First-principles data

According to r2SCAN, a freestanding sheet of niobium ditelluride (NbTe$_{2}$) [P6$_{3}$/mmc] (thickness of 2 layers) (remark: doubtful) has a work function φ of 5.27 eV.
According to r2SCAN, the (110) facet of Ti$_{3}$Al$_{7}$ [C2/m] (3.7 Å slab) has a work function φ of 4.23 eV.
At the r2SCAN level, the (10$\bar{1}$0) facet of D019 WIr$_{3}$ (19.0 Å slab) shows a work function φ of 5.08 eV.
At the LDA level, the (100) facet of Ba$_{2}$GaSnAs [P2$_{1}$/m] (7.5 Å slab) shows a work function φ of 2.68 eV.
At the rev-vdW-DF2 level, a (110) film of WCu4Al3 (about 8 Å thick, with Ta for the outermost Al) shows a work function φ of 4.47 eV.
According to vdW-DF3-opt1, the (110) facet of CoNiAs [F$\bar{4}$3m] (9.5 Å slab) has a work function φ of 4.95 eV.
At the WC level, the (001) facet of WPd$_{4}$ [I4/m] (5.7 Å slab) shows a work function φ of 4.63 eV.
At the HSE03 level, the (001) surface of Ca2In2Bi3 [C2/m] (10.5 Å film) shows a work function φ of 3.93 eV.